{"formula": "TiW3Si2", "sg": "Pmn21", "xc": "r²SCAN", "calculated density [g cm⁻³]": 12.19, "energy relative to competing phases [meV/atom]": 93, "cohesive energy of the solid [eV/atom]": 6.60, "total density of states (TDOS) at E_F [per eV per atom]": 0.50}
{"formula": "Co3Fe(331)", "sg": "Fm-3m, #225", "xc": "r²SCAN", "surface formation energy [J/m2]": 2.62}
{"formula": "RbTlFeCrVO5(PO4)", "sg": "C2/m", "xc": "r²SCAN", "formation enthalpy [eV/atom]": -2.20}
{"formula": "Sn2CaP2", "sg": "P-3m1, #164", "xc": "r²SCAN", "formation enthalpy [eV/atom]": -0.57}
{"formula": "FeBiO4", "sg": "I4_1md, #109", "xc": "r2SCAN+U", "V/N [Å3/atom]": 12.1}
{"formula": "TaFe2", "sg": "P63/mmc", "case": "(11-20) surface", "xc": "r²SCAN", "E_vac − E_F [eV]": 4.22}
{"formula": "wurtzite AlAs(10-13)", "sg": "P6_3mc, #186", "xc": "r²SCAN", "surface formation energy [J/m2]": 0.97}
{"formula": "V3AsSe3", "sg": "Cm, #8", "xc": "r2SCAN+rVV10", "calculated VBM–CBM gap [eV]": 0.00}
{"formula": "ordered AlSb0.8P0.2", "sg": "I-4, #82", "xc": "r2SCAN+rVV10", "total magnetic moment per atom [Bohr magnetons per atom]": 0.00}
{"formula": "Fe3Rh4In", "sg": "I4/mmm", "xc": "r2SCAN+DMFT at 600 K with a fixed double counting", "magnetic-ion character at the poorer band edge in DMFT, set to 0 if gapless or if a wide band determines the gap [%]": 0.00, "site-averaged persistent magnetic moment μ_Fe in DMFT [μB]": 2.90}
{"formula": "Sn2ZrO6", "sg": "P2_1/c, #14", "xc": "r2SCAN+rVV10", "formation enthalpy [eV/atom]": -2.54}
{"formula": "RuYClO6", "sg": "P2_1/c, #14", "xc": "r2SCAN+rVV10", "formation enthalpy [eV/atom]": -1.52}